Simulation summary

Crystal	Space group	Case	Method	Remark	Result	measured
(100) tetragonal Ru3W surface	I4/mmm	9.5 Å slab	HSE06	-	work function 4.59 eV	-
orthorhombic GeHf2O8Ti	Pmmm	neutral O vacancy (next to 1 Hf and 2 Ti), 36 atoms/cell	r2SCAN+D3(BJ)	doubtful: the moment doesn't fit the electron count, so bands are partly filled on this k-mesh	net spin magnetization integrated over the cell 0.777 μB; largest single-site spin moment (m_max) 0.429 μB	-
monoclinic AsMn3	P21/m	substitutional Ge impurity at the As site, substituted fraction x = 1/8	r2SCAN+rVV10	-	largest single-site spin moment (m_max) 4.063 μB	-
BaIn4Bi2	P42/mnm	(001) surface, 8.0 Å film	v2-sregTM	-	computed energy gap 0.00 eV	-
(100) orthorhombic PtZn3 surface	Pmmn	6.5 Å slab	optB88-vdW	doubtful	work function 4.58 eV	-
tetragonal ordered HgS0.5Se0.5	I-42d	neutral native Hg interstitial, 32-atom supercell, referenced to the pure elements	AM05	doubtful: it includes the strain energy of another functional's geometry	ΔE_f 2.38 eV	-
rhombohedral CoLa6PtRh2	R3	neutral Rh vacancy (next to 1 Co and 6 La), 30-atom supercell, referenced to the pure elements	PBEsol	-	ΔE_f 1.38 eV	-
(001) tetragonal O6Rh2W surface	P42/mnm	9.0 Å slab	r2SCAN+SOC	doubtful: the gap is so narrow that the bands may be crossed or inverted	computed minimum vertical band gap 0.175 eV	-
orthorhombic C2CrU	Pnma	-	HSE12	-	N(E) within ~0.4 eV of E_F 0.334 states/eV per atom	-
orthorhombic Fe2Mn2Ni5Pd	Pmmm	-	r2SCAN	-	net spin moment 1.68 μB/atom	-
AlB2-type zirconium boride	-	-	PBEsol	-	formation energy per atom -1.08 eV per atom	formation enthalpy = -322.6 kJ/mol, or -1.115 eV/atom (C32, 298 K)
(10-10) trigonal Ga2LaPd2Sc surface	P-3m1	3.8 Å slab	r2SCAN+SOC	-	work function 4.15 eV	-
trigonal ordered In0.75Ga0.25Te0.5Se0.5	P3m1	neutral Se vacancy (site 1 of 4), 48 atoms/cell	r2SCAN0	doubtful	computed largest E_g near the Fermi energy 0.524 eV; computed gap between the highest occupied and lowest unoccupied levels 0.524 eV	-
MgSe	Pmmn	-	DD-r2SCANH	-	computed largest E_g near the Fermi energy 4.652 eV; computed gap between the highest occupied and lowest unoccupied levels 4.652 eV	MgSe (zincblende, F-43m): band gap = 4.0 eV
trigonal CuPt2Si2Sr	P-3m1	substitutional Ge impurity at the Si site, substituted fraction x = 1/8	r2SCAN	-	N(E) within ~0.4 eV of E_F 0.316 states/eV per atom	-
orthorhombic Ge2LaPd	Cmcm	-	PBEsol	-	bulk modulus B_0 101 GPa	-
tetragonal As3Ni4SnSr2	P-4m2	substitutional Ga impurity at the Sn site, substituted fraction x = 1/4	HSE12s	-	N(E) within ~0.4 eV of E_F 0.410 states/eV per atom	-
InB3N4	P3m1	-	HSE12s	-	computed minimum vertical band gap 1.139 eV	-
Ta2Ti3C5	R-3m	Ge substituting for C (next to 6 Ti), 1 in 20	PBEsol	-	substitution energy 3.12 eV	-
tetragonal ordered SrMg0.8Zn0.2	P4/mmm	-	MACE-MPA-0 (machine-learned potential)	-	Hill-averaged shear modulus G_H 14.73 GPa; VRH Young's modulus 36.00 GPa; C11 34.08 GPa; C12 12.89 GPa; C13 16.73 GPa; C33 33.36 GPa	-
tetragonal GePRu2Sr	I4mm	-	LDA	doubtful: it includes the strain energy of another functional's geometry	formation energy per atom -0.76 eV per atom	-
(110) orthorhombic CaPtZn3 surface	Cmcm	10.3 Å slab	PBEsol	-	N(E) within ~0.2 eV of E_F 0.398 states/eV per atom	-
rhombohedral La2O6SnSr	R-3	substitutional K impurity at the Sr site, substituted fraction x = 1/4	r2SCAN+SOC	-	computed largest E_g near the Fermi energy 4.440 eV; computed gap between the highest occupied and lowest unoccupied levels 0.000 eV	-
orthorhombic ordered In0.75Al0.25P0.5As0.5	Amm2	substitutional N impurity at the As site, substituted fraction x = 1/8	HLE16	-	computed largest E_g near the Fermi energy 0.632 eV; computed gap between the highest occupied and lowest unoccupied levels 0.632 eV	-
CaTi2Ga4	I4/mmm	-	PBEsol	-	C33 113.0 GPa; C44 62.29 GPa; Poisson's ratio (Voigt–Reuss–Hill average) 0.249; polycrystalline longitudinal elastic wave velocity v_l 5.323 km/s; isotropic aggregate V_S 3.079 km/s; Debye temperature (elastic) 393.6 K	-
hexagonal CdEuPb	P63mc	-	MS-B86bl	doubtful: it includes the strain energy of another functional's geometry	formation energy per atom -0.51 eV per atom	-
orthorhombic AlIrMo5Ru	Pmm2	neutral Ir-on-Ru antisite, 32 atoms/cell	r2SCAN	-	N(E) within ~0.4 eV of E_F 0.583 states/eV per atom	-
BrPoRh	-	neutral Rh vacancy in a sheet, 36-atom supercell, referenced to the pure elements	HSE06	-	ΔE_f 2.27 eV	-
tetragonal HfZn3Zr4	P4/mmm	-	N12	-	N(E) within ~0.4 eV of E_F 0.834 states/eV per atom	-
defect antifluorite CoLi6O4	-	substitutional Mn impurity at the Li site (site 2 of 2), x_Mn = 8.33%	HSE06	-	computed largest E_g near the Fermi energy 1.303 eV; computed gap between the highest occupied and lowest unoccupied levels 1.303 eV; net spin magnetization integrated over the cell 10 μB	-
monoclinic BaMn2O14Si4Sr2	C2	neutral Mn vacancy (4-fold site), 46 atoms/cell	DSH	-	computed largest E_g near the Fermi energy 3.302 eV; computed gap between the highest occupied and lowest unoccupied levels 3.302 eV; net spin magnetization integrated over the cell 9 μB; largest single-site spin moment (m_max) 3.579 μB	-
monoclinic LaLu2N6Y3	C2	-	HSE06	doubtful: it includes the strain energy of another functional's geometry	formation energy per atom -1.78 eV per atom	-